Simulation summary

Calculations on Sn2BO3Br [P321] with DFT-r2SCAN yield a CBM effective mass of 0.80 m_0.